r²SCAN+rVV10 predicts that Ni$_{3}$Pt$_{3}$Co$_{4}$ [P3m1] has a net magnetic moment μ of 1.1 μB/atom.

DFT-PBEsol predicts that Au$_{2}$Pd$_{6}$V [C2/m] ([001]–[010] shear strain: +3%) has a net magnetic moment μ of 0.1 μB/atom.

DFT-PBEsol predicts that BiCoRh$_{2}$ [I4/mmm] (parallel spins) has a net magnetic moment μ of 0.5 μB/atom.

rSCAN gives NiCo$_{2}$Ru [Cm] ([100]–[010] shear strain: +1.5%) a net magnetic moment μ of 1.2 μB/atom.